{"formula": "transition state of the gas-phase silylation Al(CH3CH(CH3)O)(CH3)2 + SiH4 → Al(SiH3)(CH3)2 + CH3CH(CH3)OH", "case": "on the singlet surface", "xc": "ωB97X-D3(BJ)", "forming H–O bond length [Å]": 1.24, "Mayer bond order of the forming H-O bond": 0.39}
{"formula": "pristine monoclinic HfO2(-111)", "case": "F atom (in F5Mo; bonded to Mo; one of 3 alike) of reacted MoF6 (split into F5Mo (on Hf and O) and F (on Hf)), adsorption density 0.76 nm⁻²", "xc": "r²SCAN on r²SCAN+rVV10 geometries", "remark": "other products may be lower; less sure, as electrons probably drifted into a level that the hole pulls down", "F Bader charge (core-hole state, incl. hole charge) [e]": 0.05, "core-hole-induced increase in the adsorbate's Bader electron count (overestimates CT)": 0.40}
{"formula": "TaF5 + SiI3 → TaF4 + SiFI3 reaction with all species adsorbed on Si-terminated TaSi2(10-12)", "xc": "rev-vdW-DF2", "remark": "this method puts whole depositions too far uphill", "ΔEr (each adsorbed species calculated separately) [eV]": 0.54}
{"formula": "2×1-reconstructed clean Si(001) surface at +1.5% biaxial in-plane strain", "case": "reaction P (adatom) + Si (top layer) → P (top layer) + Si (adatom) (an adatom's exchange into the top layer), 2.44 nm² simulation cell", "xc": "HSE06-D3(BJ)//r²SCAN+rVV10", "remark": "not checked against measurements; a bare dimer is flat rather than buckled in some state; on this stretched face a flat dimer may be lower", "activation energy [eV]": 0.94, "reverse activation barrier Ea(rev) [eV]": 0.34}